First-principles data

Calculations on orthorhombic VNaO₃ (No. 38) with r2SCAN+U yield a density of 3.62 g/cm3 and a formation energy ΔE_cp relative to the most competing phases of 68 meV per atom. Measurements on VNaO3 (β, metamunirite, Pnma) find a density of 2.92 g/cm³ (calculated from unit cell, X-ray).
With DFT-r2SCAN, we obtain for tetragonal ScAsSe (No. 129) a density of 5.62 g/cm3, a formation energy ΔE_cp relative to the most competing phases of 62 meV per atom, an atomization energy per atom of 4.52 eV/atom and a DOS at the Fermi level of 0.13 per eV per atom.
Calculations on AgCuZnAlSe4 (I-4) with DFT-r2SCAN yield a density of 5.24 g/cm3, a formation energy ΔE_cp relative to the most competing phases of 47 meV per atom, an atomization energy per atom of 3.33 eV/atom and a DOS at the Fermi level of 0.67 per eV per atom.
With DFT-r2SCAN, we obtain for tetragonal ScLaSiO (No. 129) a density of 4.35 g/cm3, a formation energy ΔE_cp relative to the most competing phases of 248 meV per atom and an atomization energy per atom of 5.71 eV/atom.
Calculations on cubic TiB₁₂ (No. 225) with DFT-r2SCAN yield a density of 2.98 g/cm3, an atomization energy per atom of 6.17 eV/atom and a DOS at the Fermi level of 0.132 per eV per atom.
With r2SCAN+rVV10, we obtain for monoclinic Bi₂La (No. 12) a density of 9.62 g/cm3, a formation energy ΔE_cp relative to the most competing phases of -17 meV per atom, an atomization energy per atom of 4.00 eV/atom and a DOS at the Fermi level of 0.39 per eV per atom.
Calculations on tetragonal Nb₂TiO₆ (No. 136) with DFT-r2SCAN yield a density of 5.37 g/cm3, a formation energy ΔE_cp relative to the most competing phases of 29 meV per atom and an atomization energy per atom of 6.79 eV/atom.
With r2SCAN+rVV10, we obtain for trigonal Al₃Au₂ (No. 164) a density of 9.02 g/cm3, a formation energy ΔE_cp relative to the most competing phases of 92 meV per atom, an atomization energy per atom of 4.11 eV/atom and a DOS at the Fermi level of 0.26 per eV per atom.
Calculations on rhombohedral Re₃CN (No. 166) with DFT-r2SCAN yield a density of 17.43 g/cm3, a formation energy ΔE_cp relative to the most competing phases of 5 meV per atom, an atomization energy per atom of 7.08 eV/atom and a DOS at the Fermi level of 0.18 per eV per atom.
With DFT-r2SCAN, we obtain for monoclinic BeSiO₃ (No. 9) a density of 2.68 g/cm3, a formation energy ΔE_cp relative to the most competing phases of 92 meV per atom and an atomization energy per atom of 6.32 eV/atom.
Calculations on Ba2CaSb2 (I-42d) with r2SCAN+rVV10 yield a density of 4.67 g/cm3, a formation energy ΔE_cp relative to the most competing phases of 67 meV per atom and an atomization energy per atom of 3.66 eV/atom.
Calculations on trigonal Sr₂Na₂K₅Te₃ (No. 164) with r2SCAN+rVV10 yield a density of 2.16 g/cm3, a formation energy ΔE_cp relative to the most competing phases of 91 meV per atom and an atomization energy per atom of 2.41 eV/atom.